Calculated properties

Calculations on the step N<sub>2</sub>O* → NO* + N* on DMPD-precovered Ru(0001) (1.3 DMPD/nm²) (1.59 nm² cell, dmpd: 2,4-dimethylpentadienyl) with optB88-vdW//rev-vdW-DF2 (remark: the same calculation in rev-vdW-DF2 missed its lab check on clean surfaces' barriers) yield a forward activation barrier from the adsorbed reactant of 0.21 eV, a reverse barrier referenced to the products adsorbed separately of 2.28 eV and a saddle-point energy with respect to the gaseous reactant of -1.33 eV.
With RPBE//rev-vdW-DF2, we obtain for the reaction N(CH3)2* → CH3NCH2* + H* on Si-terminated Mo3Si(110) precovered with 11.8 O per nm² (1.35 nm² cell) (remark: the surface itself rearranges; the layer has a lower arrangement that the search missed) a forward activation barrier from the adsorbed reactant of 1.06 eV.
With r²SCAN+rVV10//rev-vdW-DF2, we obtain for the reaction CH3C(CH2)N* → CH2C(CH2)N* + H* on Al-terminated NiAl(100) (remark: the same calculation in rev-vdW-DF2 missed its lab check) a forward activation barrier from the adsorbed reactant of 1.01 eV.
With rev-vdW-DF2, we obtain for the reaction W(C6H6)2* → W(cyclo[CCHCHCHCHCH])(C6H6)* + H* on W(110) (remark: this method missed its lab check) a forward activation barrier from the adsorbed reactant of 0.62 eV and a saddle-point energy with respect to the gaseous reactant of -1.26 eV.
With optB88-vdW//rev-vdW-DF2, we obtain for the reaction Ru(C6H6)(chd)* → Ru(chd)* + C6H6* on Al-terminated RuAl(100) precovered with 1.9 CH3CH(CH2)CH3 per nm² (1.61 nm² cell, chd: 1,3-cyclohexadiene) (remark: the same calculation in rev-vdW-DF2 missed its lab check on clean surfaces' barriers; only an estimate, as no saddle converged) a forward activation barrier from the adsorbed reactant of 1.27 eV and a saddle-point energy with respect to the gaseous reactant of 0.29 eV.
Calculations on the bond-breaking step CH<sub>3</sub>CH(CH<sub>3</sub>)OH* → CH<sub>3</sub>C(CH<sub>3</sub>)OH* + hydrogen adatom on iridium (111) with a preadsorbed CO density of 7.8 nm⁻² (supercell area of 1.03 nm²) with RPBE//rev-vdW-DF2 (remark: the layer rearranges into a higher form than its reference, and a lower one may exist; the barrier may be too high, as the path starts above the reactants' lowest state; the barrier may be too low, as DFT didn't follow the whole path; the reactant is unbound in this method, so this means little) yield a forward activation barrier from the adsorbed reactant of 0.80 eV.
Calculations on the reaction CoCp(CO)2* → CoCp(CO)* + CO* on Si-terminated CoSi2(111) precovered with 6.1 Co per nm² (supercell area of 1.49 nm²) with optB88-vdW//rev-vdW-DF2 (remark: the same calculation in rev-vdW-DF2 missed its lab check on clean surfaces' barriers; an adsorbed state may be short-lived; it may split as it lands) yield a forward activation barrier from the adsorbed reactant of 0.17 eV.
Calculations on the dissociation of adsorbed SiH<sub>3</sub>CH<sub>3</sub> into adsorbed CH<sub>3</sub> and SiH<sub>3</sub> on the Co/Si-terminated CoSi(100) surface bearing 3.4 CO per nm² (supercell area of 1.17 nm²) with RPBE//rev-vdW-DF2 yield a forward activation barrier from the adsorbed reactant of 1.20 eV, a reverse barrier referenced to the products adsorbed separately of 1.16 eV and a saddle-point energy with respect to the gaseous reactant of 0.59 eV.
With rev-vdW-DF2, we obtain for the RuCl₂(CO)₃* → RuCl(CO)₃* + Cl* step on CsCl-type RuSi(110) with Ru/Si termination and a N(CH₃)₂ precoverage of 3.1 nm⁻² (A = 0.97 nm²) (remark: this method missed its lab check on clean surfaces' barriers; the surface itself rearranges; the barrier may be too high, as the path starts above the reactants' lowest state) a forward activation barrier from the adsorbed reactant of 1.23 eV.
With optB88-vdW//rev-vdW-DF2, we obtain for the reaction SiHCl3* → SiHCl2* + Cl* on Ni-terminated δ-Ni2Si(100) (axes b < a < c) precovered with 2.9 CH2CHCH2 per nm² (1.05 nm² cell) (remark: the same calculation in rev-vdW-DF2 missed its lab check on clean surfaces' barriers; the layer rearranges into a higher form than its reference, and a lower one may exist; a pose with a barely broken bond is lower; an adsorbed state may be short-lived; the barrier may be too high, as the path starts above the reactants' lowest state) a forward activation barrier from the adsorbed reactant of 0.51 eV.
With optB88-vdW//rev-vdW-DF2, we obtain for the elementary step CH<sub>3</sub>CHCH* + * → CH<sub>3</sub>CCH* + H* on Ni<sub>2</sub>Al<sub>3</sub>(10-11) with Al termination (remark: the same calculation in rev-vdW-DF2 missed its lab check) a forward activation barrier from the adsorbed reactant of 0.51 eV.
With optB88-vdW//rev-vdW-DF2, we obtain for the reaction ZrCp2Cl2* → ZrCpCl2* + (Cp)* on Al-terminated D023-ZrAl3(110) (remark: the same calculation in rev-vdW-DF2 missed its lab check; DFT didn't follow the whole path) a forward activation barrier from the adsorbed reactant of 1.17 eV and a saddle-point energy with respect to the gaseous reactant of 0.07 eV.
With rev-vdW-DF2, we obtain for the reaction Al(acac)(CH3)* → Al(CH3)* + acac* on Al/Cu-terminated η2-CuAl(001) (axes b < c < a) (acac: acetylacetonate) (remark: this method missed its lab check) a forward activation barrier from the adsorbed reactant of 1.76 eV.
Calculations on the elementary step Ti(CH<sub>3</sub>CH(CH<sub>3</sub>)O)4* → Ti(CH<sub>3</sub>CH(CH<sub>3</sub>)O)3* + CH<sub>3</sub>CH(CH<sub>3</sub>)O* on an H-precovered (13.2 nm⁻²) Si-terminated C54-TiSi<sub>2</sub>(111) slab (supercell area of 1.82 nm²) with optB88-vdW//rev-vdW-DF2 (remark: the same calculation in rev-vdW-DF2 missed its lab check on clean surfaces' barriers; the surface itself rearranges; the layer has a lower arrangement that the search missed; the saddle has no imaginary mode on a rigid slab; the search may have missed a lower arrangement of the layer; may include a further rebuilding of the surface) yield a forward activation barrier from the adsorbed reactant of 1.35 eV.
Calculations on the reaction Hf(cyclo[CCHCHCHCH])CpCl* → Hf(cyclo[CCHCHCHCH])(Cp)* + Cl* on Hf/N-terminated HfN(100) with rev-vdW-DF2 (remark: this method missed its lab check) yield a forward activation barrier from the adsorbed reactant of 0.99 eV.
With rev-vdW-DF2, we obtain for the reaction dmap* → CH3N(CH3)CH2C(CH3)O* + H* on Al/Cu-terminated θ-CuAl2(101) (dmap: 1-dimethylamino-2-propoxide) (remark: this method missed its lab check; the barrier may be too low, as DFT didn't follow the whole path) a forward activation barrier from the adsorbed reactant of 1.66 eV.